HSE06 hybrid DFT run on titanium vanadium silicide (TiVSi4) [C2/m] finished: calculated band gap = 0.00 eV
DFT-LDA run on NaH2I [P21/m] finished: calculated band gap = 4.10 eV
PBEsol+DMFT run on Fe4CoGa2 intermetallic [R-3m], (0001) facet, 5.8 Å film finished: calculated band gap = 0.00 eV
HSE06 hybrid DFT run on cobalt nickel boride (CoNi2B) [Cmcm], (110) facet, 5.2 Å film finished: calculated band gap = 0.00 eV